DFT results

1. Cu2GeTe3 (010) (Imm2) contact to CuCl (110) (F-43m): r2SCAN+rVV10 with HSE06 band edges (remark: this method failed a lab check: a barrier's change between two metals on one substrate) barrier height ΦBn 1.48 eV, barrier height ΦBp 0.89 eV
2. TaC on 6H-SiC(0001): r2SCAN with HSE06 band edges (remark: this method failed its lab check) barrier height ΦBn 0.03 eV, barrier height ΦBp 2.88 eV
3. 1L-WSSe (Se side down)/graphite interface: r2SCAN+rVV10 with HSE06 band edges (remark: this method failed a lab check: a barrier's change between two contacts, against spectra) barrier height ΦBn 1.188 eV, barrier height ΦBp 0.742 eV
4. Zr2Ni deposited on AlN (000-1): r2SCAN with HSE06 band edges (remark: this method failed its lab check) barrier height ΦBn 1.52 eV, barrier height ΦBp 4.09 eV
5. Hf3AlN (001) (Cmcm) contact to LaYO3 (100) (Pnma): r2SCAN+rVV10 with HSE06 band edges (remark: this method failed a lab check: a barrier's change between two metals on one substrate) barrier height ΦBn 2.03 eV, barrier height ΦBp 4.33 eV
6. PrMg (110) (Pm-3m) contact to SrAl4O7 (110) (C2/c): r2SCAN+rVV10 with HSE06 band edges (remark: this method failed a lab check: a barrier's change between two metals on one substrate; 4f levels left out) barrier height ΦBn 1.07 eV, barrier height ΦBp 4.52 eV
7. amorphous BeO on GaAs: r2SCAN with hybrid band edges (remark: a learned potential made the glass; this method failed its lab check) conduction band offset (CBO, the insulator minus the semiconductor) 3.435 eV, valence band offset (VBO, barrier for holes from the semiconductor into the insulator) 3.668 eV
8. V deposited on diamond (110): r2SCAN with HSE06 band edges (remark: this method failed its lab check) barrier height ΦBn 4.19 eV, barrier height ΦBp 1.11 eV
9. Pt2Si deposited on Si (001), with La segregation: r2SCAN with HSE06 band edges (remark: this method failed its lab check) barrier height ΦBn 0.42 eV, barrier height ΦBp 0.70 eV
10. ScPt3 (111) (Pm-3m) contact to LiO (0001) (P6_3/mmc): r2SCAN+rVV10 with HSE06 band edges (remark: this method failed a lab check: a barrier's change between two metals on one substrate) barrier height ΦBn 3.23 eV, barrier height ΦBp 1.13 eV
11. film of Mo (110) on LaScO3 (100) (orthorhombic perovskite type): r2SCAN+rVV10 with HSE06 band edges barrier height ΦBn 1.61 eV
12. Pm-3m SrMg(111) on P-3m1 La2O3(0001): r2SCAN+rVV10 with HSE06 band edges (remark: this method failed a lab check: a barrier's change between two metals on one substrate) barrier height ΦBn 0.95 eV, barrier height ΦBp 4.33 eV
13. GaP with an a-Nb0.7Al0.3O2.2 overlayer: r2SCAN with hybrid band edges (remark: a learned potential made the glass; this method failed its lab check) conduction band offset (CBO, the insulator minus the semiconductor) 0.518 eV, valence band offset (VBO, barrier for holes from the semiconductor into the insulator) 3.042 eV
14. PtIn2 deposited on Si (111): r2SCAN with HSE06 band edges (remark: this method failed its lab check) barrier height ΦBn 0.82 eV, barrier height ΦBp 0.30 eV
15. CaAg (001) (Cmcm) contact to AlInN2 (100) (Pmc2_1) [wurtzite (11-20)]: r2SCAN+rVV10 with HSE06 band edges (remark: this method failed a lab check: a barrier's change between two metals on one substrate) barrier height ΦBn 1.24 eV, barrier height ΦBp 1.28 eV
16. Sb in place of N at the interface of Pt(001) on GaN(0001), 1.42×10¹⁴ per cm²: r2SCAN (remark: a nearly equal site gives another shift; the cell has a built-in field; a lone dopant may differ; an idealized interface; this method failed its lab check on Si and Ge) n-type Schottky barrier height 0.58 eV, Schottky barrier height to p-type material, φBp 1.77 eV
17. 1L-phosphorene/Pt3Sn (111) interface: r2SCAN+rVV10 with HSE06 band edges (remark: the sheet didn't stay whole; this method failed a lab check: a barrier's change between two contacts, against spectra) barrier height ΦBn 0.46 eV, barrier height ΦBp 1.058 eV
18. 1L-ZrS3/Ti (11-20) interface: r2SCAN+rVV10 with HSE06 band edges (remark: the sheet didn't stay whole; this method failed a lab check: a barrier's change between two contacts, against spectra) barrier height ΦBn -0.105 eV, barrier height ΦBp 2.129 eV
19. ScSe deposited on AlSb (001): r2SCAN with HSE06 band edges (remark: this method failed its lab check) barrier height ΦBn 1.07 eV, barrier height ΦBp 0.50 eV
20. P-62m TaN(10-11) on Cmce KO(111): r2SCAN+rVV10 with HSE06 band edges (remark: this method failed a lab check: a barrier's change between two metals on one substrate) barrier height ΦBn 2.82 eV, barrier height ΦBp 1.41 eV
21. Fm-3m VH2(111) on P-3m1 Mg3Nb6O11(0001): r2SCAN+rVV10 with HSE06 band edges (remark: this method failed a lab check: a barrier's change between two metals on one substrate) barrier height ΦBn 0.77 eV, barrier height ΦBp 0.41 eV
22. Hf (10-11) (P6_3/mmc) contact to NdScO3 (001) (Pnma): r2SCAN+rVV10 with HSE06 band edges (remark: this method failed a lab check: a barrier's change between two metals on one substrate; 4f levels left out) barrier height ΦBn 1.65 eV, barrier height ΦBp 4.47 eV
23. film of In (101) on PbWO4 (101) (scheelite type): r2SCAN+rVV10 with HSE06 band edges barrier height ΦBn 1.45 eV
24. RuGa deposited on Si (111): r2SCAN with HSE06 band edges (remark: this method failed its lab check) barrier height ΦBn 0.62 eV, barrier height ΦBp 0.50 eV
25. Sc2Pt deposited on 6H-SiC (000-1): r2SCAN with HSE06 band edges (remark: this method failed its lab check) barrier height ΦBn 1.00 eV, barrier height ΦBp 1.91 eV
26. amorphous Al0.9Sc0.1O1.5 on GaN: r2SCAN with hybrid band edges (remark: a learned potential made the glass; this method failed a lab check: barrier for electrons) conduction band offset (CBO, the insulator minus the semiconductor) 2.425 eV
27. Nb2Se3 deposited on Si (110): r2SCAN with HSE06 band edges (remark: this method failed its lab check) barrier height ΦBn 0.54 eV, barrier height ΦBp 0.58 eV
28. Er5Ga3 deposited on GaP (001): r2SCAN with HSE06 band edges (remark: this method failed its lab check; 4f levels left out) barrier height ΦBn 0.73 eV, barrier height ΦBp 1.50 eV
29. Hf (0001) (P6_3/mmc) contact to HfO2 (101) (P4_2/nmc): r2SCAN+rVV10 with HSE06 band edges (remark: this method failed a lab check: a barrier's change between two metals on one substrate) barrier height ΦBn 1.37 eV, barrier height ΦBp 4.93 eV; vs measured: Hf on HfO2: Schottky barrier for electrons = 2.15 eV (passive film grown on the metal, in electrolyte, internal photoemission)
30. 4H-SiC with an a-AlLuO3 overlayer: r2SCAN with hybrid band edges (remark: a learned potential made the glass; this method failed a lab check: barrier for electrons) conduction band offset (CBO, the insulator minus the semiconductor) 0.771 eV
31. Pt7Cu deposited on 4H-SiC (000-1): r2SCAN with HSE06 band edges (remark: this method failed its lab check) barrier height ΦBn 1.17 eV, barrier height ΦBp 1.96 eV
32. film of Al (111) on Al2O3 (100) (β-gallia structure): r2SCAN+rVV10 with HSE06 band edges barrier height ΦBn 2.28 eV; vs measured: Al on Al2O3: Schottky barrier for electrons = 1.92 eV (film, glow-discharge-grown oxide in Al-Al2O3-Al junction, higher-barrier interface, photoemission)